gas-phase dissociation Zr(OtBu)⁻ → Zr⁻ + OtBu by ωB97M-V//ωB97X-D3(BJ) (remark: not checked against measurements; an atom's spin-orbit lowering may be too small) → 0 K dissociation energy 4.93 eV
the gas-phase dissociation GeH3(OtBu)⁻ → GeH2(OtBu)⁻ + H by ωB97M-V//ωB97X-D3(BJ) (remark: not checked against measurements; the ion is at best metastable) → 0 K dissociation energy 0.98 eV
gas-phase dissociation Ga(vinyl)2⁺ → Ga(vinyl) + C2H3⁺ by ωB97M-V//ωB97X-D3(BJ) (remark: not checked against measurements) → 0 K dissociation energy 4.16 eV
cleavage of free CoOCl⁺ into CoCl and O with the charge retained on the O fragment by ωB97M-V//ωB97X-D3(BJ) (remark: not checked against measurements; unsure, as CCSD(T) disagrees; the double hybrid and the other functionals disagree; a ground state's spin is unsure) → 0 K dissociation energy 6.50 eV
cleavage of free GeCl3(NSi2H6)⁺ into GeCl2(NSi2H6) and Cl with the charge retained on the Cl fragment by ωB97M-V//ωB97X-D3(BJ) (remark: not checked against measurements) → 0 K dissociation energy 7.42 eV
gas-phase dissociation InH2Et⁻ → InH2⁻ + C2H5 by ωB97M-V//ωB97X-D3(BJ) (remark: not checked against measurements) → 0 K dissociation energy 1.57 eV
gas-phase dissociation WCpH2⁺ → WH2⁺ (rearranged) + Cp by ωB97M-V//ωB97X-D3(BJ) (remark: not checked against measurements) → 0 K dissociation energy 5.77 eV
gas-phase dissociation SnMe2(OH)⁻ → SnMe2 + OH⁻ by ωB97M-V//ωB97X-D3(BJ) (remark: not checked against measurements) → 0 K dissociation energy 2.98 eV
the gas-phase dissociation AlCl2Br⁺ → AlClBr⁺ + Cl by ωB97M-V//ωB97X-D3(BJ) (remark: not checked against measurements) → 0 K dissociation energy 1.73 eV
bond cleavage in isolated TeO⁻ to give Te + O⁻ by ωB97M-V//ωB97X-D3(BJ) (remark: not checked against measurements) → 0 K dissociation energy 3.84 eV
gas-phase dissociation Ir(allyl)(CO)⁺ → Ir(allyl) + CO⁺ by ωB97M-V//ωB97X-D3(BJ) (remark: not checked against measurements) → 0 K dissociation energy 9.38 eV
the gas-phase dissociation AlH(CF3)⁺ (rearranged) → AlH + CF3⁺ by ωB97M-V//ωB97X-D3(BJ) (remark: not checked against measurements) → 0 K dissociation energy 4.68 eV
gas-phase dissociation Ru(EtCp)Me(CO)⁺ → RuMe(CO) + EtCp⁺ by ωB97M-V//ωB97X-D3(BJ) (remark: not checked against measurements; a ground state's spin is unsure) → 0 K dissociation energy 4.69 eV
dissociation of gas-phase SiHI⁺ into SiH⁺ and I by ωB97M-V//ωB97X-D3(BJ) (remark: not checked against measurements) → 0 K dissociation energy 1.91 eV
gas-phase dissociation InH(NMe3)⁺ → InH + NMe3⁺ by ωB97M-V//ωB97X-D3(BJ) (remark: not checked against measurements) → 0 K dissociation energy 1.55 eV
gas-phase dissociation Si(CH2tBu)(OMe)3⁺ → Si(OMe)3⁺ + CH2tBu by ωB97M-V//ωB97X-D3(BJ) (remark: not checked against measurements) → 0 K dissociation energy 1.22 eV